Calculated properties

gallium monoarsenide (GaAs) (space group P6₃/mmc) by BLYP -> K_0 50 GPa [experiment: GaAs (cubic, F-43m): bulk modulus = 75 GPa]
YB₂C (space group Pmma) by PET-OMat-S (machine-learned potential) -> K_0 161 GPa
Hf₃Cu₂AgS₈ (space group R3̄m) by PBEsol -> K_0 90 GPa
SrPdP (space group P6₃/mmc) by PBEsol -> K_0 83 GPa